Within DFT (r2SCAN), CaAlGe (P-6m2) is found to have a magnetic moment per atom of 0.00 μB per atom.